Calculated properties

With DFT-r2SCAN, we obtain for GdPd₂Ge₂ (I4/mmm, no. 139) a plasma energy ħω_p of 4.82 eV, a root-mean-square Fermi velocity of 5.90 ×10⁵ m/s, a product of electrical resistivity ρ and carrier mean free path λ of 13.4 ×10⁻¹⁶ Ω m², a minimum plasma energy ħω_p of 4.06 eV, a largest principal plasma frequency of 6.07 eV and a product of resistivity and electron mean free path along the most favourable axis of 9.10 ×10⁻¹⁶ Ω m².
Calculations on Fe₂Co₈Rh (C2/m, no. 12) with DFT-r2SCAN yield a plasma energy ħω_p of 5.77 eV, a root-mean-square Fermi velocity of 4.51 ×10⁵ m/s, a product of electrical resistivity ρ and carrier mean free path λ of 9.12 ×10⁻¹⁶ Ω m², a minimum plasma energy ħω_p of 5.27 eV, a largest principal plasma frequency of 6.33 eV and a product of resistivity and electron mean free path along the most favourable axis of 7.03 ×10⁻¹⁶ Ω m².
With DFT-r2SCAN, we obtain for YbCoGa5 (P4/mmm) a plasma energy ħω_p of 4.27 eV, a root-mean-square Fermi velocity of 5.48 ×10⁵ m/s, a product of electrical resistivity ρ and carrier mean free path λ of 15.2 ×10⁻¹⁶ Ω m², a minimum plasma energy ħω_p of 3.36 eV, a largest principal plasma frequency of 4.66 eV and a product of resistivity and electron mean free path along the most favourable axis of 12.8 ×10⁻¹⁶ Ω m².
Calculations on La₄Rh₂In₅ (P2/m, no. 10) with DFT-r2SCAN yield a plasma energy ħω_p of 3.34 eV, a root-mean-square Fermi velocity of 4.56 ×10⁵ m/s, a product of electrical resistivity ρ and carrier mean free path λ of 21.4 ×10⁻¹⁶ Ω m², a minimum plasma energy ħω_p of 2.89 eV, a largest principal plasma frequency of 4.06 eV and a product of resistivity and electron mean free path along the most favourable axis of 15.2 ×10⁻¹⁶ Ω m².
Calculations on Y2Ag2Ga3 (Cmcm) with DFT-r2SCAN yield a plasma energy ħω_p of 3.39 eV, a root-mean-square Fermi velocity of 3.70 ×10⁵ m/s, a product of electrical resistivity ρ and carrier mean free path λ of 17.9 ×10⁻¹⁶ Ω m², a minimum plasma energy ħω_p of 2.77 eV, a largest principal plasma frequency of 4.34 eV and a product of resistivity and electron mean free path along the most favourable axis of 11.6 ×10⁻¹⁶ Ω m².
With DFT-r2SCAN, we obtain for FeCoGe₄ (I4/mcm, no. 140) a plasma energy ħω_p of 1.93 eV, a root-mean-square Fermi velocity of 2.46 ×10⁵ m/s and a product of electrical resistivity ρ and carrier mean free path λ of 35.3 ×10⁻¹⁶ Ω m².
Calculations on Y₂Pt₃Zn (Fmmm, no. 69) with DFT-r2SCAN yield a plasma energy ħω_p of 3.72 eV, a root-mean-square Fermi velocity of 4.06 ×10⁵ m/s, a product of electrical resistivity ρ and carrier mean free path λ of 16.4 ×10⁻¹⁶ Ω m², a minimum plasma energy ħω_p of 3.36 eV, a largest principal plasma frequency of 4.17 eV and a product of resistivity and electron mean free path along the most favourable axis of 12.8 ×10⁻¹⁶ Ω m².
Calculations on SrZrBi3 (Pbcm) with r²SCAN+rVV10 yield a plasma energy ħω_p of 3.60 eV, a root-mean-square Fermi velocity of 5.01 ×10⁵ m/s, a product of electrical resistivity ρ and carrier mean free path λ of 24.6 ×10⁻¹⁶ Ω m², a minimum plasma energy ħω_p of 0.74 eV, a largest principal plasma frequency of 4.64 eV and a product of resistivity and electron mean free path along the most favourable axis of 15.8 ×10⁻¹⁶ Ω m².
Calculations on SrNi₂GeN (Cmcm, no. 63) with DFT-r2SCAN yield a plasma energy ħω_p of 2.96 eV, a root-mean-square Fermi velocity of 3.16 ×10⁵ m/s, a product of electrical resistivity ρ and carrier mean free path λ of 20.9 ×10⁻¹⁶ Ω m², a minimum plasma energy ħω_p of 2.50 eV, a largest principal plasma frequency of 3.33 eV and a product of resistivity and electron mean free path along the most favourable axis of 18.1 ×10⁻¹⁶ Ω m².
With DFT-r2SCAN, we obtain for LaYCo2Ge2C (Cm) a plasma energy ħω_p of 2.34 eV, a root-mean-square Fermi velocity of 2.78 ×10⁵ m/s, a product of electrical resistivity ρ and carrier mean free path λ of 27.4 ×10⁻¹⁶ Ω m², a minimum plasma energy ħω_p of 1.86 eV, a largest principal plasma frequency of 2.61 eV and a product of resistivity and electron mean free path along the most favourable axis of 22.5 ×10⁻¹⁶ Ω m².
Calculations on MgHfAgAu (F4̄3m, no. 216) with DFT-r2SCAN yield a plasma energy ħω_p of 4.96 eV, a root-mean-square Fermi velocity of 6.50 ×10⁵ m/s and a product of electrical resistivity ρ and carrier mean free path λ of 13.6 ×10⁻¹⁶ Ω m².
With DFT-r2SCAN, we obtain for Sr₃Au₈Ga₃ (C2/m, no. 12) a plasma energy ħω_p of 3.99 eV, a root-mean-square Fermi velocity of 5.67 ×10⁵ m/s, a product of electrical resistivity ρ and carrier mean free path λ of 19.5 ×10⁻¹⁶ Ω m², a minimum plasma energy ħω_p of 3.39 eV, a largest principal plasma frequency of 4.77 eV and a product of resistivity and electron mean free path along the most favourable axis of 13.6 ×10⁻¹⁶ Ω m².
With DFT-r2SCAN, we obtain for Cu₂Au₄Al (I4/mmm, no. 139) a plasma energy ħω_p of 6.28 eV, a root-mean-square Fermi velocity of 9.26 ×10⁵ m/s, a product of electrical resistivity ρ and carrier mean free path λ of 12.1 ×10⁻¹⁶ Ω m², a minimum plasma energy ħω_p of 6.05 eV, a largest principal plasma frequency of 6.40 eV and a product of resistivity and electron mean free path along the most favourable axis of 11.9 ×10⁻¹⁶ Ω m².
Calculations on Ba₂Cu₃Zn (Fmmm, no. 69) with DFT-r2SCAN yield a plasma energy ħω_p of 4.02 eV, a root-mean-square Fermi velocity of 4.91 ×10⁵ m/s, a product of electrical resistivity ρ and carrier mean free path λ of 16.6 ×10⁻¹⁶ Ω m², a minimum plasma energy ħω_p of 3.19 eV, a largest principal plasma frequency of 4.43 eV and a product of resistivity and electron mean free path along the most favourable axis of 14.7 ×10⁻¹⁶ Ω m².
Calculations on Ni₂IrPt₃ (Cmmm, no. 65) with DFT-r2SCAN yield a plasma energy ħω_p of 4.85 eV, a root-mean-square Fermi velocity of 3.38 ×10⁵ m/s, a product of electrical resistivity ρ and carrier mean free path λ of 7.93 ×10⁻¹⁶ Ω m², a minimum plasma energy ħω_p of 4.73 eV, a largest principal plasma frequency of 4.96 eV and a product of resistivity and electron mean free path along the most favourable axis of 7.83 ×10⁻¹⁶ Ω m².
With DFT-r2SCAN, we obtain for Y2PdAu3 (Pmm2) a plasma energy ħω_p of 4.97 eV, a root-mean-square Fermi velocity of 6.27 ×10⁵ m/s, a product of electrical resistivity ρ and carrier mean free path λ of 13.3 ×10⁻¹⁶ Ω m², a minimum plasma energy ħω_p of 4.56 eV, a largest principal plasma frequency of 5.25 eV and a product of resistivity and electron mean free path along the most favourable axis of 11.9 ×10⁻¹⁶ Ω m².
With DFT-r2SCAN, we obtain for Ag₃Zn₄ (I4/mmm, no. 139) a plasma energy ħω_p of 8.71 eV, a root-mean-square Fermi velocity of 13.6 ×10⁵ m/s, a product of electrical resistivity ρ and carrier mean free path λ of 9.21 ×10⁻¹⁶ Ω m², a minimum plasma energy ħω_p of 8.62 eV, a largest principal plasma frequency of 8.89 eV and a product of resistivity and electron mean free path along the most favourable axis of 9.14 ×10⁻¹⁶ Ω m².
Calculations on B2 PuRu with DFT-r2SCAN yield a plasma energy ħω_p of 5.06 eV, a root-mean-square Fermi velocity of 3.59 ×10⁵ m/s, a product of electrical resistivity ρ and carrier mean free path λ of 8.44 ×10⁻¹⁶ Ω m² and a transport spin polarization of -24 %.
With DFT-r2SCAN, we obtain for LaZrGa (P4/nmm, no. 129) a plasma energy ħω_p of 2.64 eV, a root-mean-square Fermi velocity of 2.70 ×10⁵ m/s, a product of electrical resistivity ρ and carrier mean free path λ of 22.7 ×10⁻¹⁶ Ω m², a minimum plasma energy ħω_p of 1.91 eV, a largest principal plasma frequency of 2.93 eV and a product of resistivity and electron mean free path along the most favourable axis of 19.5 ×10⁻¹⁶ Ω m².
With r²SCAN+rVV10, we obtain for K₃LaTh₂Te₆ (C2/m, no. 12) a plasma energy ħω_p of 2.15 eV, a root-mean-square Fermi velocity of 3.34 ×10⁵ m/s, a product of electrical resistivity ρ and carrier mean free path λ of 36.5 ×10⁻¹⁶ Ω m², a minimum plasma energy ħω_p of 1.21 eV, a largest principal plasma frequency of 2.51 eV and a product of resistivity and electron mean free path along the most favourable axis of 26.9 ×10⁻¹⁶ Ω m².
With DFT-r2SCAN, we obtain for Y₅ScSe₆ (C2/m, no. 12) a plasma energy ħω_p of 5.50 eV, a root-mean-square Fermi velocity of 7.18 ×10⁵ m/s, a product of electrical resistivity ρ and carrier mean free path λ of 12.3 ×10⁻¹⁶ Ω m², a minimum plasma energy ħω_p of 5.37 eV, a largest principal plasma frequency of 5.69 eV and a product of resistivity and electron mean free path along the most favourable axis of 11.7 ×10⁻¹⁶ Ω m².
Calculations on Mn5NiPd6 (Immm) with DFT-r2SCAN yield a plasma energy ħω_p of 3.29 eV, a root-mean-square Fermi velocity of 4.04 ×10⁵ m/s, a product of electrical resistivity ρ and carrier mean free path λ of 20.3 ×10⁻¹⁶ Ω m², a minimum plasma energy ħω_p of 2.91 eV, a largest principal plasma frequency of 3.53 eV and a product of resistivity and electron mean free path along the most favourable axis of 16.0 ×10⁻¹⁶ Ω m².
Calculations on Hf₇Ni₃ (P6₃mc, no. 186) with DFT-r2SCAN yield a plasma energy ħω_p of 1.66 eV, a root-mean-square Fermi velocity of 1.41 ×10⁵ m/s, a product of electrical resistivity ρ and carrier mean free path λ of 27.0 ×10⁻¹⁶ Ω m², a minimum plasma energy ħω_p of 1.56 eV, a largest principal plasma frequency of 1.71 eV and a product of resistivity and electron mean free path along the most favourable axis of 26.6 ×10⁻¹⁶ Ω m².
With DFT-r2SCAN, we obtain for Sc2CuN (Cmcm) a plasma energy ħω_p of 1.80 eV, a root-mean-square Fermi velocity of 1.72 ×10⁵ m/s, a product of electrical resistivity ρ and carrier mean free path λ of 31.4 ×10⁻¹⁶ Ω m², a minimum plasma energy ħω_p of 1.68 eV, a largest principal plasma frequency of 1.96 eV and a product of resistivity and electron mean free path along the most favourable axis of 25.8 ×10⁻¹⁶ Ω m².